[r²SCAN+D3(BJ)-ATM] monoclinic Al1 In1 N4 Sc2 [Cm, #8], (010)-oriented surface, 6.3 Å thick film: ionization potential (IP) = 4.3 eV
[PW91] monoclinic HfO2 [P21/c], (001) surface, 5.2 Å film: ionization potential (IP) = 7.0 eV
[PW91] rock salt MgSe [Fm3̄m, #225], (001)-oriented surface, 8.2 Å thick film: ionization potential (IP) = 5.3 eV
[PBEsol] HfSiC2 [P3m1], (11-20) surface, 8.4 Å film: ionization potential (IP) = 3.9 eV
[optB88-vdW] Cl1 Cs1, (001) film, ca. 14 Å thick, outermost cesium exchanged for thallium: ionization potential (IP) = 6.4 eV
[PBEsol] As1 B1, (110) film, ca. 14 Å thick, outermost arsenic exchanged for phosphorus: ionization potential (IP) = 5.1 eV
[HSE06@PBE] herzenbergite (SnS), sheet, 3L: ionization potential (IP) = 4.8 eV; vs experiment: SnS (Pnma): ionisation energy = 4.71 eV (single crystal, 300 K, XPS)
[LDA] monoclinic Fe1 S1 Sb1 [P2₁/c, #14], (010)-oriented surface, 5.8 Å thick film (remark: doubtful): ionization potential (IP) = 4.8 eV
[PBEsol+D3(BJ)] tetragonal Hg2 Mg1 Se1 Te2 [I4̄m2, #119], (100)-oriented surface, 6.9 Å thick film: ionization potential (IP) = 5.2 eV
[rSCAN] hexagonal Ag1 Cl1 [P6₃mc, #186], (101̄0)-oriented surface, 3.6 Å thick film: ionization potential (IP) = 5.8 eV; vs experiment: Ag1 Cl1 (Fm-3m): ionisation energy = 6 eV (photoemission threshold)
[PBEsol+D3(BJ)] orthorhombic ordered Ge₀.₅Si₀.₅O₂ [Cmmm, #65], (100)-oriented surface, 12.3 Å thick film: ionization potential (IP) = 8.0 eV
[PBE0@PBE] 2H-SiC [P6₃mc, #186], (112̄0)-oriented surface, 4.6 Å thick hydrogen-passivated film: ionization potential (IP) = 6.5 eV